Calculated properties

Calculations on a neutral missing silicon atom (site 6 of 7) in ordered Sn0.125Si0.875 (P3m1) (32-atom simulation cell, Sn-rich chemical potentials) with DFT-PBE (remark: doubtful: it includes the strain energy of another functional's geometry) yield a defect formation energy of 0.65 eV. Calculations on a Ga2CO(11-20) slab (R3m) (slab thickness = 6.6 Å) with DFT-PBEsol yield an electron affinity of 5.08 eV. Calculations on Y2CdSe4 (I4_1/amd) with HSE06@PBE yield a calculated widest gap near the Fermi level of 1.480 eV and a calculated gap between filled and empty levels of 1.480 eV. Calculations on ordered InP0.5Sb0.5 (P3m1) with MACE-MPA-0 (machine-learned potential) yield a volume of 31.2 Å³/atom. Calculations on V substituting for Ta (site 2 of 2) in Ta3WN4 (P-6m2) (1 in 12) with DFT-PBEsol yield a substitution energy of -0.02 eV. Calculations on the (100) surface of AlB2N3 (I-4m2) (8.1 Å film) with HSE06@PBE yield a calculated band gap of 2.79 eV. With DFT (LDA), we obtain for Y4P2SeS2 (P-42m) a calculated band gap of 0.00 eV. With DFT-PBE, we obtain for an Ag2CuSn(010) slab (P2_1/m) (slab thickness = 4.6 Å) a density of states within about 0.2 eV of the Fermi level of 0.490 states/eV per atom. Calculations on a FeCoNi2(110) slab (Pmm2) (slab thickness = 6.1 Å) with DFT-PBE yield a mean distance to the nearest neighbour of 2.448 Å, a distance between the film's outermost nuclei of 4.089 Å and a shortest distance between two atoms of 2.418 Å. Calculations on a wurtzite Si0.5Ge0.5(11-20) slab (P6_3mc) (slab thickness 3.9 Å, H-passivated) with DFT-PBEsol yield an ionization energy of 5.52 eV. With PBE+D3(BJ), we obtain for a sheet of ZrGeTe4 (Cmc21) (1 layer) a mean distance to the nearest neighbour of 2.741 Å, a height between the outermost atoms of 7.409 Å, a lattice constant a of 3.980 Å and a lattice constant b of 10.91 Å. With DFT (r2SCAN), we obtain for a ZrTiCoSi2(100) slab (I-4m2) (slab thickness = 5.6 Å) (remark: doubtful) a work function of 4.05 eV. With PET-OMAD-S (machine-learned potential), we obtain for iridium at the rhodium position in RhCo3Si4 (R3) (+1.6% biaxial strain in the (0001) plane (cubic {111}), 1 in 4 substituted) a substitution energy of 0.32 eV. Calculations on the (010) surface of GeC5Si2 (Cm) (6.0 Å film) with DFT-PBE yield an ionization energy of 5.14 eV. With DFT-PBEsol, we obtain for ordered BiSbS0.5Te2.5 (Cm) (remark: doubtful: the gap is so narrow that the bands may be crossed or inverted) a calculated smallest direct gap of 0.098 eV. With PBE+D3, we obtain for phenacite-type Ge3N4 (remark: doubtful: it includes the strain energy of another functional's geometry) an energy of formation of 0.00 eV/atom. Experimentally, Ge3N4 (phase not stated) has a formation enthalpy of -65.3 kJ/mol (298 K). With DFT-PBEsol, we obtain for a NbSiC2(10-10) slab (P6_3mc) (slab thickness = 11.1 Å) a calculated band gap of 0.00 eV. Calculations on a wurtzite GaP(11-20) slab (slab thickness = 7.8 Å) with DFT-PBE yield an ionization energy of 5.55 eV. Measurements on GaP (F-43m) find an ionisation energy of 5.86 eV. Calculations on the (10-10) surface of Sc2YN3 (P-3m1) (11.3 Å film) with DFT-PBEsol yield a density of states within about 0.2 eV of the Fermi level of 0.300 states/eV per atom. With DFT-PBE, we obtain for ordered Mg0.5Cd0.5Te0.5S0.5 (Cm) an energy of formation of -0.81 eV/atom. With DFT-PBEsol, we obtain for ordered AlP0.5As0.5 (Pmn2_1) a calculated band gap of 1.26 eV. With DFT-PBEsol, we obtain for a neutral missing molybdenum atom (next to 8 Mo) in ordered Mo0.875W0.125 (Im-3m) (32-atom simulation cell, Mo-rich chemical potentials) a defect formation energy of 3.00 eV. Calculations on ordered Mg0.5Cd0.5 (Amm2) with DFT (r2SCAN) yield a density of states within about 0.4 eV of the Fermi level of 0.252 states/eV per atom. Calculations on the (010) surface of Fe3CoNi2 (C2/m) (7.2 Å film) with DFT-PBE yield a net moment of 1.88 μB/atom.